Simulation summary

SrInN (P4/nmm, No. 129) by GGA-PBEsol → lowest zone-center optical phonon frequency (negative if imaginary) 86.73 cm-1
MoSeTe (Pnnm, No. 58) by rVV10 → lowest zone-center optical phonon frequency (negative if imaginary) 19.68 cm-1
WSnS2Te2 (Cm, No. 8) by rVV10 → lowest zone-center optical phonon frequency (negative if imaginary) 40.61 cm-1
La2AuGe (Fm-3m) by PET-OMat-S (machine-learned potential) → lowest zone-center optical phonon frequency (negative if imaginary) 43.47 cm-1
MgHf5N6 (C2/m, No. 12) by PET-OMAD-S (machine-learned potential) → lowest zone-center optical phonon frequency (negative if imaginary) 127.6 cm-1
Ta2Te3 (P2_1/m, No. 11) by rVV10 → lowest zone-center optical phonon frequency (negative if imaginary) 44.93 cm-1
InAu2Sb (R-3m) by PET-MAD-S 1.6 (machine-learned potential) → lowest zone-center optical phonon frequency (negative if imaginary) 80.18 cm-1
Ti4Nb3 (I4/mmm, No. 139) by MACE-MPA-0 (machine-learned potential) (remark: doubtful: it relaxed to a cell whose proportions differ from the given one's by over 8%) → lowest zone-center optical phonon frequency (negative if imaginary) 56.01 cm-1
AgInSn3 (C2/m, No. 12) by SevenNet-0 (machine-learned potential) → lowest zone-center optical phonon frequency (negative if imaginary) 17.59 cm-1
RbGaP (C2/m, No. 12) by GGA-PBEsol → lowest zone-center optical phonon frequency (negative if imaginary) 65.35 cm-1
ordered Hf0.5Zr0.5Ga (I4_1md, No. 109) by r²SCAN → lowest zone-center optical phonon frequency (negative if imaginary) 64.89 cm-1
MgCdZn2Se4 (Cm, No. 8) by PET-OMat-S (machine-learned potential) → lowest zone-center optical phonon frequency (negative if imaginary) 44.54 cm-1